First-principles data

We ran DFT-PBEsol on tetragonal Sr3TiFe2O9 [P4/mmm, tetragonal] and found that its refractive index at a wavelength of 589 nm is 2.318, its refractive index at a wavelength of 193 nm is 1.530 and its k (193 nm) is 0.595.
When tetragonal LuFeNS [P4/mmm, tetragonal] is calculated with rSCAN (remark: not the ground state), the largest on-site spin moment is 3.477 μ_B.